First-principles data

Pb4SnS5 [I4/m, No. 87] was studied in PET-OMat-S (machine-learned potential) (remark: without LO-TO splitting), where its maximum zone-center phonon frequency (no LO-TO splitting) equals 197 cm⁻¹.

HfTe [P-6m2, No. 187] was studied in PBEsol, where its atomic volume equals 23 Å3/atom.